Calculated properties

Crystal; Symmetry; Theory; Computed widest band gap in the vicinity of the Fermi level [eV]; Computed gap between the highest occupied and lowest unoccupied levels [eV]
Zn3SSe2; P31m, #157; HSE06; 2.651; 2.651